DFT results

Calculations on the (0001) surface of Zr2CuN (P63/mmc) with r²SCAN yield a surface energy σ of 1.61 J m-2.
Calculations on cubic Lu4Ge3(111) surface (I-43d, cubic) with r²SCAN yield a surface energy σ of 1.53 J m-2.
Calculations on triclinic TiV47Ga15BC16(10-1) surface (P1, triclinic) with r²SCAN yield a surface energy σ of 2.28 J m-2.
With r²SCAN, we obtain for the (100) surface of MgCdAs4 (F222) a surface energy σ of 0.67 J m-2.
With r2SCAN+rVV10, we obtain for orthorhombic KLu2CuSe4(131) surface (Cmcm, orthorhombic) a surface energy σ of 0.69 J m-2.
With r²SCAN, we obtain for trigonal Li3LaN2(0001) surface (P-3m1, trigonal) (remark: perhaps lowered by a distortion) a surface energy σ of 0.45 J m-2.
With r²SCAN, we obtain for the (001) surface of SrCaTiO4 (P4/nmm) a surface energy σ of 0.77 J m-2.
With r²SCAN, we obtain for orthorhombic Ta4PtZn2(111) surface (Cmmm, orthorhombic) a surface energy σ of 2.57 J m-2.
Calculations on rhombohedral CuBe4AlO6(01-12) surface (R-3m, rhombohedral) with r2SCAN+U yield a surface energy σ of 1.35 J m-2.
Calculations on trigonal InTe2(0001) surface (P-3m1, trigonal) with rev-vdW-DF2 yield a surface energy σ of 0.29 J m-2.
Calculations on tetragonal LaNd3Ag4Cl16(101) surface (P-4, tetragonal) with r2SCAN+rVV10 yield a surface energy σ of 0.36 J m-2.
Calculations on monoclinic Pt14CuGe(11-2) surface (P2, monoclinic) with r²SCAN yield a surface energy σ of 1.74 J m-2.